Computed values

Compound  System  Theory  Remark  0 K dissociation energy [eV]
the gas-phase dissociation Ir(Me-amd)(C2H4)⁺ → Ir(Me-amd) + C2H4⁺  Me-amd: N,N'-dimethylacetamidinato  ωB97M-V//ωB97X-D3(BJ)  not checked against measurements  6.59